We ran r²SCAN on Ni3Zn2 (Fdd2) and found that its plasma frequency is 3.85 eV, its rms Fermi velocity is 3.33 ×10⁵ m/s, its resistivity times mean free path is 12.0 ×10⁻¹⁶ Ω m², its lowest plasma frequency is 3.44 eV, its highest plasma frequency is 4.38 eV and its resistivity times mean free path along best axis is 9.70 ×10⁻¹⁶ Ω m².

We ran r²SCAN on Ag1 In1 Ti4 (Cmmm) and found that its plasma frequency is 3.24 eV, its rms Fermi velocity is 3.45 ×10⁵ m/s, its resistivity times mean free path is 18.7 ×10⁻¹⁶ Ω m², its lowest plasma frequency is 3.17 eV, its highest plasma frequency is 3.30 eV and its resistivity times mean free path along best axis is 16.6 ×10⁻¹⁶ Ω m².